Calculated properties

DFT-r2SCAN run on In4Ni2Mg in R-3m finished: average Mg Bader charge = 1.45 e, average Ni Bader charge = -0.83 e, average In Bader charge = 0.05 e
r²SCAN+U run on InFeF6 in R-3 finished: K/G = 0.80, longitudinal sound velocity vL = 3.78 km s⁻¹, transverse sound velocity = 2.58 km s⁻¹, vm = 2.82 km s⁻¹, Debye temperature (ΘD) = 351 K, minimal lattice thermal conductivity (k_min) = 0.87 W m-1 K-1
DFT-r2SCAN run on Ir5CoSc6 in Cmmm finished: magnitude of the Co spin magnetic moment with spin-orbit coupling = 1.36 μB, total ms (with SOC) = 0.30 μB per formula unit
r²SCAN+U run on Cu2AsPO7 in Cm finished: maximum sphere-projected spin moment = 0.75 μB, energy by which the best altermagnetic configuration is favored over the best non-altermagnetic one = -7.4 meV per magnetic atom
r²SCAN+rVV10 run on Bi2Sn6Sr in C2/m finished: interband contribution to ε2 at 0.5 eV = 67, interband contribution to ε2 at 0.75 eV = 62, interband contribution to ε2 at 1 eV = 60, interband contribution to ε2 at 1.25 eV = 50, interband contribution to ε2 at 1.5 eV = 43, interband contribution to ε2 at 2 eV = 30
r²SCAN+U run on CrTiO4H in Pmc21 finished: mean Cr spin magnetic moment including the spin polarization it induces = 3 μB
r²SCAN+rVV10 run on Bi4InSr2 in I4/mmm finished: plasma frequency = 5.38 eV, root-mean-square Fermi velocity = 10.5 ×10⁵ m/s, electrical resistivity times electron MFP = 19.2 ×10⁻¹⁶ Ω m², lowest plasma frequency ωp = 2.66 eV, maximum Drude plasma frequency = 6.31 eV, resistivity × MFP along the best axis = 14.5 ×10⁻¹⁶ Ω m²
r²SCAN+rVV10 run on Y2LaTe4 in Cmcm finished: unscreened Drude plasma energy = 2.08 eV, unscreened plasma energy (minimum over polarisation directions) = 1.49 eV, position of the lowest plasmon resonance = 15.45 eV, solar-weighted absorptance of an optically thick sample = 72 %, luminous transmittance of a 10 nm thick film = 75 %, hyperbolic window width = 0.00 eV
DFT-HSE06 run on WTaRbO6 in Imma finished: calculated energy gap = 4.23 eV; vs observed: WTaRbO6 (Fd-3m): band gap = 3.8 eV (powder)
DFT-r2SCAN run on NbNi12Al3 in P4/mmm finished: density of states at the Fermi level = 0.48 per eV per atom
r²SCAN+rVV10 run on C5H10N7NaO2 in P-1 finished: stiffness matrix element C44 = 17.3 GPa, stiffness matrix element C55 = 9.0 GPa, stiffness matrix element C66 = 6.3 GPa, stiffness matrix element C14 = -5.3 GPa, stiffness matrix element C15 = -3.2 GPa, stiffness matrix element C16 = -1.7 GPa
DFT-r2SCAN run on Ga2PtIrCa in P4/nmm, 193Ir Mössbauer spectrum finished: Ir Mössbauer isomer shift with respect to iridium metal = -0.23 mm/s